Within PBE, orthorhombic MnFe<sub>2</sub>Pd<sub>2</sub>Ni<sub>7</sub> (Pmm2) ([010] axis strained uniaxially by -0.8%) is found to have a density of states within about 0.4 eV of the Fermi energy of 0.831 states/eV per atom, a spin polarisation of the electronic states near the Fermi level of -44.34 %, a largest local spin magnetic moment μ<sub>spin</sub> of 3.489 μB, an energy relative to the unstrained structure of 0.372 meV per atom and an applied uniaxial stress (σ > 0 for tension) of -1.180 GPa. Within PBEsol, orthorhombic PdNi<sub>3</sub>Si<sub>8</sub> (Cmmm) is found to have a density of states within about 0.4 eV of the Fermi energy of 0.298 states/eV per atom. Within rVV10, orthorhombic Al<sub>2</sub>Pd<sub>3</sub> (Fmmm) is found to have a density of states within about 0.4 eV of the Fermi energy of 0.340 states/eV per atom. monoclinic ZrW<sub>4</sub>Ti<sub>3</sub>Si<sub>8</sub> (Pm) ([100] axis strained uniaxially by -0.75%) was studied in r²SCAN, where its density of states within about 0.4 eV of the Fermi energy equals 0.540 states/eV per atom, its spin polarisation of the electronic states near the Fermi level equals -0.20 % and its largest local spin magnetic moment μ<sub>spin</sub> equals 0.258 μB. Within BLYP, monoclinic Fe<sub>3</sub>P<sub>2</sub>O<sub>10</sub> (C2/m) ([100] axis strained uniaxially by +1%) is found to have a density of states within about 0.4 eV of the Fermi energy of 0.308 states/eV per atom, a spin polarisation of the electronic states near the Fermi level of -33.06 % and a largest local spin magnetic moment μ<sub>spin</sub> of 3.821 μB. Within PBEsol, orthorhombic SnSi<sub>11</sub> (C222) (at the lattice parameters of GeSi<sub>11</sub>) is found to have a density of states within about 0.4 eV of the Fermi energy of 0.355 states/eV per atom. Sn3C2Ge (P3m1) was studied in rev-vdW-DF2, where its density of states within about 0.4 eV of the Fermi energy equals 0.216 states/eV per atom. Within rev-vdW-DF2, tetragonal CdGe<sub>2</sub>ZnO<sub>4</sub> (P4mm) (under 3 GPa) is found to have a density of states within about 0.4 eV of the Fermi energy of 0.089 states/eV per atom. cubic MgAg<sub>2</sub> (Fd-3m) was studied in PBEsol (remark: doubtful: the k-mesh, or the interpolation on it, may be too coarse), where its density of states within about 0.4 eV of the Fermi energy equals 0.406 states/eV per atom. In experiments on FeGe (hexagonal, P6/mmm), the ordered moment is 1.67 μB (for Fe, 4.2 K). Within PBE, hexagonal FeGe (P6/mmm) (spins ferromagnetic) is found to have a density of states within about 0.4 eV of the Fermi energy of 0.808 states/eV per atom, a spin polarisation of the electronic states near the Fermi level of -52.75 % and a largest local spin magnetic moment μ<sub>spin</sub> of 1.369 μB. hexagonal W<sub>2</sub>Mn<sub>3</sub>Si (P6<sub>3</sub>/mmc) ([0001] axis strained uniaxially by -2.4%) was studied in PBEsol, where its density of states within about 0.4 eV of the Fermi energy equals 1.075 states/eV per atom, its spin polarisation of the electronic states near the Fermi level equals 25.65 %, its largest local spin magnetic moment μ<sub>spin</sub> equals 1.186 μB, its energy relative to the unstrained structure equals 9.798 meV per atom and its applied uniaxial stress (σ > 0 for tension) equals -10.74 GPa. rhombohedral Ru<sub>2</sub>CoPdSi<sub>8</sub> (R3m) (under 6 GPa) was studied in RPBE, where its density of states within about 0.4 eV of the Fermi energy equals 0.345 states/eV per atom.